Calculated properties

r²SCAN gives Ti substituting for Ru at the Σ5 (310)[001] symmetric tilt grain boundary in CsCl-type RuAl (1.18 solute atoms per nm²) (remark: not checked against measurements) a ΔE_seg, most stable site, referenced to the like site in bulk RuAl (negative for binding) of -1.50 eV.